Formula, Theory, r(Al···F) of the scissile bond in the transition structure [Å], "abs(ν_imag) at the TS, rigid slab [cm⁻¹]", net atomic Bader charges summed over the adsorbate in the transition state [e], E_ZPE(TS) − E_ZPE(IS) [eV]
AlClF2(ads) → AlClF(ads) + F(ads) on Al-terminated γ-TiAl(110), rev-vdW-DF2, 3.25, 115, -1.66, -0.02